Computed values

NaBa3Ta2O9 (space group P-3m1, No. 164) by v2-sregTM -> density of states within about 0.4 eV of the Fermi level 0.642 states/eV per atom
Ba2PbF6 (space group Immm, No. 71) by PET-MAD-S 1.6 (machine-learned potential) -> bulk modulus 66 GPa
Ca3Au2Zn2Sb4 (space group P-3m1, No. 164), lutetium-for-calcium substitution (12-fold site), 1/9 substitution by PET-OMat-S (machine-learned potential) -> substitution energy 0.63 eV
Ti2CAs (11-20) surface (space group R-3m, No. 166), 4.8 Å slab by PET-OMAD-S (machine-learned potential) -> surface energy 2.25 J/m2